Within optB88-vdW//r2SCAN+rVV10, the reaction MoO2(acac)* + H2 → (MoO2(acac)·H2)* (with its H-H bond parted) on amorphous MoO3 with 4.1 OH per nm² (a model of molybdenum's native oxide), carrying the product of O-H* + MoO2(acac)2 → O-MoO2(acac)* + Hacac (1.46 nm² cell) (remark: not checked against measurements; from a constrained structure, not a true saddle; one patch of a glass that a learned potential made; the precursor's own reaction is doubtful) is found to have a surface reaction barrier starting from the adsorbed state of 1.88 eV and an energy of the transition state with respect to the separated reactants of 1.76 eV. Within r2SCAN+rVV10, the reaction C5H9O2* → C5H9O* + O* at a full inhibitor layer of pivalic acid (bound by tBuCOOH → C5H9O2* + ½ H2; 3.9 per nm²) on TiN (100), bare (1.78 nm² cell) (remark: this method missed its lab check on layers' densities and losses) is found to have an Ea of 1.98 eV. The reaction MoOF3* + H2 → MoHF3(OH)* on hydroxylated monoclinic ZrO2(-111), with 4.5 bridging OH per nm², carrying the product of O-H* + MoOF4 → O-MoOF3* + HF (1.33 nm² cell) was studied in rev-vdW-DF2//r2SCAN+rVV10 (remark: not checked against measurements; includes a rearrangement of the surface), where its surface reaction barrier starting from the adsorbed state equals 1.45 eV. Within optB88-vdW//r2SCAN+rVV10, the reaction Hf(NMe2)4 → Hf(NMe2)3* + NMe2* (Hf(NMe2)4 = tetrakis(dimethylamido)hafnium) on bare Rh(111) (0.99 nm² cell) (remark: r2SCAN+rVV10 missed its lab check on barriers; crowded by its periodic images; its electronic state is in doubt; r2SCAN+rVV10's magnetism here may be an artefact) is found to have a surface reaction barrier starting from the adsorbed state of 0.78 eV and an energy of the transition state with respect to the separated reactants of -2.54 eV. The reaction Ru(CO)3(C4H5)* + H2 → Ru(CO)2(C4H5)(H2)* + CO on wurtzite CoO(0001) with 5.7 bridging OH per nm² (a model of cobalt's native oxide), carrying the product of Ru(tmm)(CO)3 → C7H5O3Ru* + H* (by C-H scission, and then H2O leaves to the gas, taking the surface's OH with it) (1.40 nm² cell) was studied in optB88-vdW//r2SCAN+rVV10 (remark: not checked against measurements; a lower path may exist; the precursor's own reaction is doubtful; this method nearly closes the oxide's gap), where its surface reaction barrier starting from the adsorbed state equals 1.31 eV and its energy of the transition state with respect to the separated reactants equals 1.26 eV. The reaction Ru(PhEt)(Et-chd·H)* + H2 → Ru(Et-chd·H)(H2)* + PhEt (with the co-reactant's H-H bond parted) on a-TiO2 with 4.1 OH groups per nm² after chemisorption of Ru(PhEt)(Et-chd) at a surface O-H site to form O-Ru(PhEt)(Et-chd·H)* (1.46 nm² cell) was studied in optB88-vdW//r2SCAN+rVV10 (remark: not checked against measurements; a lower path may exist; an approximate top, which may be no true saddle; one patch of a glass that a learned potential made; the precursor's own reaction is doubtful), where its surface reaction barrier starting from the adsorbed state equals 1.18 eV and its energy of the transition state with respect to the separated reactants equals 1.04 eV. Within optB88-vdW//r2SCAN+rVV10, the reaction SiMe3(NEt2) → SiMe3* + NEt2* (with one of the surface's OH pulled off it and onto the Si, so that the unit has no bond to the surface; SiMe3(NEt2) = (diethylamino)trimethylsilane) on amorphous HfO2 with 6.7 OH per nm² (1.19 nm² cell) (remark: r2SCAN+rVV10 missed its lab check on barriers; one patch of a glass that a learned potential made) is found to have a surface reaction barrier starting from the adsorbed state of 1.66 eV and an energy of the transition state with respect to the separated reactants of 0.47 eV. Within r2SCAN+rVV10, the reaction O-H* + Hf(OtBu)4 → O-Hf(OtBu)3* + tBuOH (Hf(OtBu)4 = tetrakis(tert-butoxo)hafnium) on amorphous InGaZnO4 with 6.9 OH per nm² (2.33 nm² cell) (remark: this method missed its lab check on barriers; includes a rearrangement of the surface; one patch of a glass that a learned potential made; the adsorbed molecule has a nearly broken bond; the slab has a lower form) is found to have a surface reaction barrier starting from the adsorbed state of 0.29 eV. Within r2SCAN+rVV10, the reaction Mo(MeCp)(CO)2(NO) → Mo(MeCp)(CO)(NO)* + CO (Mo(MeCp)(CO)2(NO) = dicarbonyl(methylcyclopentadienyl)(nitrosyl)molybdenum) on amorphous WO3 with 4.1 OH per nm² (a model of tungsten's native oxide) (1.46 nm² cell) (remark: this method missed its lab check on barriers; a lower path may exist; one patch of a glass that a learned potential made) is found to have a surface reaction barrier starting from the adsorbed state of 1.41 eV and an energy of the transition state with respect to the separated reactants of 0.53 eV. Within rev-vdW-DF2//r2SCAN+rVV10, the reaction Ru(PhEt)(Et-chd) → Ru(PhEt)* + Et-chd (Ru(PhEt)(Et-chd) = (1-ethyl-1,4-cyclohexadiene)(ethylbenzene)ruthenium) on amorphous SiO2 with 4.1 Si-CH3 groups/nm² (1.45 nm² cell) (remark: r2SCAN+rVV10 missed its lab check on barriers; a lower path may exist; from a constrained structure, not a true saddle; may include the release of crowding strain; one patch of a glass that a learned potential made; the slab may have a lower form) is found to have a surface reaction barrier starting from the adsorbed state of 2.97 eV and an energy of the transition state with respect to the separated reactants of 2.31 eV. Within optB88-vdW//r2SCAN+rVV10, the reaction C8H10N* + H2 → PhNMe2 + H* at a full inhibitor layer of N,N-dimethylaniline (bound by PhNMe2 → C8H10N* + ½ H2; 2.0 per nm²) on clean (110) surface of molybdenum (1.54 nm² cell) (remark: r2SCAN+rVV10 missed its lab check on layers' densities and losses) is found to have a surface reaction barrier starting from the adsorbed state of 0.68 eV, an energy of the transition state with respect to the separated reactants of 0.59 eV, a largest local barrier along the path, from an on-path minimum of 1.76 eV, a reaction energy from the separated reactants to the adsorbed products of -0.51 eV, a net reaction energy with reactants and products at infinite separation of 1.84 eV and a ΔE_des (gaseous product) of 2.35 eV. The reaction C6H15O3Si* → C6H14O3Si + H* at a full inhibitor layer of trimethoxy(propyl)silane (bound by Si(nPr)(OMe)3 → SiC6H15O3* + ½ H2; 1.9 per nm²) on clean (0001) surface of ruthenium (1.57 nm² cell) was studied in optB88-vdW//r2SCAN+rVV10 (remark: r2SCAN+rVV10 missed its lab check on layers' densities and losses), where its Ea equals 0.75 eV, its reaction energy to the adsorbed products equals 0.03 eV, its reaction energy to the separated products equals 1.92 eV and its ΔE_des (gaseous product) equals 1.89 eV.